Computed values

Q: What does r²SCAN+rVV10 give for OH adsorbate on the clean (111) surface of gold (undissociated, 0.86 molecules/nm²) (remark: the real surface's reconstruction is left out)?
A: The total Bader charge summed over the adsorbate atoms, net of nuclear charge is -0.50 e, the work function change upon adsorption is -0.30 eV and the modulus of the adsorbate's Hirshfeld-projected spin magnetic moment is 0.00 μB.

Task: estimate the PBEsol ΔSCF on r²SCAN+rVV10 geometries result for a C atom (in C6H7N; bonded to 2 C and N) of reacted aniline (bonded to the surface, from which H2S came loose) on zinc-blende ZnS(110) with a monolayer of H₂S (one per top-layer Zn) that is one-third dissociated to SH and H (0.82 nm⁻² coverage) (remark: its lab check passed, but had no case like this; the surface is metastable, as it has a lower form; other products may be lower).
Answer: C 1s binding energy (referenced to the vacuum level of the adsorbate-free surface, calibrated to one measured line) 290.60 eV